We ran DFT (PBE) on Au2MnAl (Fm-3m) and found that its cell volume per atom is 16.3 Å³/atom.